First-principles data

Formula	Space group	Case	Functional	Lowest optical phonon at the zone centre (negative if imaginary) [cm⁻¹]
SnSiO4	Cmmm, #65	+2.4% biaxial strain in (010), no Poisson relaxation	rigid-ion Morse (force field)	-265.0